Calculated properties

According to DFT (r2SCAN), O trapped at a vacancy of Al in Ti2AlC [P63/mmc] (O next to 3 Ti) (remark: not checked against measurements) has a ZPE-uncorrected E_bind(O_i–vacancy) with attraction taken as positive of 0.55 eV and an interstitial O–vacancy binding energy including zero-point energy (positive = attractive) of 0.55 eV.
At the scalar-relativistic r2SCAN level, a single gas-phase pair of neutral Be and Ta atoms (lowest-energy state found, ratio of the interatomic potential to the unscreened nuclear repulsion) (remark: not checked against measurements) shows a screening function of the repulsive pair potential at 0.45 Å of 0.0686, a screening function of the repulsive pair potential at 0.5 Å of 0.0556 and a screening function of the repulsive pair potential at 0.6 Å of 0.0376.